Calculated properties

1. SiZrON glass (35.6 at.% Si, 4.9 at.% Zr, 16.7 at.% O and 42.9 at.% N): r²SCAN+rVV10 (remark: a learned potential made the glass) clamped-ion relative permittivity 4.03, static dielectric constant κ 9.37